Simulation summary

Calculations on an O vacancy near the a-HfO₂/monolayer-WSe₂ interface (6.3 Å deep in the a-HfO₂ layer measured from interface 2, bonded to 3 Hf) with HSE06+D3(BJ) (remark: one site in one model; one charge is only metastable; the defect moves or rebonds away from this site; not converged with the cell's size; a lower structure may be missing; this method missed its lab check) yield a transition level above valence band of monolayer WSe2 (+2/+1) of 4.01 eV, a transition level below conduction band of monolayer WSe2 (+2/+1) of -2.26 eV, a transition level above valence band of amorphous HfO2 (+2/+1) of 6.32 eV and a transition level below conduction band of amorphous HfO2 (+2/+1) of -0.77 eV.

Calculations on an O dangling bond (backed by one Al) near the interface of amorphous Al2O3 on monolayer WSe2 (1.0 Å into the amorphous Al2O3 from interface 2) with TASK (remark: one site in one model; one charge is only metastable; a nearby site is lower; a lower state of another sort isn't counted; the defect moves or rebonds away from this site; not converged with the cell's size; the same calculation in HSE06 missed its lab check) yield a transition level above valence band of monolayer WSe2 (+1/-1) of -0.27 eV.